## tetragonal Ag2HgO2 [P43212, tetragonal]
DFT (r2SCAN) results
volumetric mass density: 9.19 g cm⁻³
formation energy with respect to competing phases: -19 meV per atom
cohesive energy: 2.65 eV/atom

## YbPt [Cmcm]
DFT (r2SCAN) results
volumetric mass density: 14.04 g cm⁻³
cohesive energy: 5.05 eV/atom
density of states at the Fermi level: 2.03 per eV per atom